Compound	Case	Method	Orientationally averaged effective hole mass (harmonic average) [m_0]	E(ε) − E(0) [meV atom⁻¹]	Mean in-plane 2D stress (positive = tensile) [N/m]
Hf2SnS3Se3	freestanding sheet, ε_biax = -1.5% in plane	r2SCAN	0.250	5.689	-1.495